When the 24 Zn atoms in amorphous Ga-Zn oxide (Ga:Zn = 2:1) (defect-free, quenched sample 7) is calculated with r2SCAN with semicore states (remark: such values missed their lab check; a learned potential made the glass), the mean size of the quadrupole coupling C_Q of ⁶⁷Zn (over all) is 26.5 MHz, the mean size of the quadrupole coupling C_Q of ⁶⁷Zn (over the 21 bonded to 4 O) is 27.4 MHz and the mean size of the quadrupole coupling C_Q of ⁶⁷Zn (over the 3 bonded to 5 O) is 20.3 MHz.
When the 48 Zn atoms in amorphous Ga-Zn-O with Ga:Zn = 1:2 (undefected host, quenched structure no. 7) is calculated with r2SCAN with semicore states (remark: such values missed their lab check; a learned potential made the glass), the mean size of the quadrupole coupling C_Q of ⁶⁷Zn (over all) is 24.7 MHz and the mean size of the quadrupole coupling C_Q of ⁶⁷Zn (over the 45 bonded to 4 O) is 23.7 MHz.
We ran LAK on r2SCAN geometries on the 60 Zn atoms in amorphous In-Zn oxide (In:Zn = 1:5) (defect-free, quenched sample 3) (remark: such values missed their lab check; a learned potential made the glass) and found that its mean size of the quadrupole coupling C_Q of ⁶⁷Zn (over all) is 20.8 MHz, its mean size of the quadrupole coupling C_Q of ⁶⁷Zn (over the 53 bonded to 4 O) is 20.1 MHz and its mean size of the quadrupole coupling C_Q of ⁶⁷Zn (over the 6 bonded to 5 O) is 21.1 MHz.